DFT results

RPBE gives body-centered cubic potassium an electronic density of states near the Fermi level (within about 0.2 eV) of 0.737 states/eV per atom and a Fermi velocity averaged over the Fermi surface of 8.397 10⁵ m/s.
PBE predicts that a neutral Ga-on-S antisite in a sheet of GaS (36-atom cell) has a maximum local spin moment of 0.127 Bohr magnetons.
MACE-MPA-0 (machine-learned potential) predicts that the (100) surface of BaZrGe2 (Pmn21) (3.9 Å film) has a surface formation energy of 0.66 J/m2.
r2SCAN predicts that NbTiO4 (Imm2, No. 44) has a formation energy per atom of -2.97 eV per atom.